Simulation summary

Within r²SCAN+rVV10 shifted to the HSE06 gap, triclinic Dy(IO3)3·2H2O in P-1 is found to have a long-wavelength refractive index of 1.93, a high-frequency dielectric constant of 3.74, an index of refraction at 589 nm of 1.98, an optical birefringence (λ → ∞) of 0.057, an optical birefringence at 589 nm of 0.063 and an Abbe number of 31.
rhombohedral K3Sm3HfS8 in R-3m was studied in r²SCAN+rVV10 shifted to the HSE06 gap, where its long-wavelength refractive index equals 2.21, its high-frequency dielectric constant equals 4.88, its index of refraction at 589 nm equals 2.34, its optical birefringence (λ → ∞) equals 0.164, its optical birefringence at 589 nm equals 0.213 and its Abbe number equals 12.
orthorhombic Sr11P10 in Immm was studied in r²SCAN+rVV10 shifted to the HSE06 gap, where its long-wavelength refractive index equals 2.94, its high-frequency dielectric constant equals 8.62, its index of refraction at 589 nm equals 3.69, its optical birefringence (λ → ∞) equals 0.044, its optical birefringence at 589 nm equals 0.261 and its E_onset (direct absorption, α = 1/μm) equals 1.47 eV.
orthorhombic La3InS6 in Cmc21 was studied in r²SCAN+rVV10 shifted to the HSE06 gap, where its long-wavelength refractive index equals 2.40, its high-frequency dielectric constant equals 5.78, its index of refraction at 589 nm equals 2.54, its optical birefringence (λ → ∞) equals 0.067, its optical birefringence at 589 nm equals 0.082 and its Abbe number equals 14.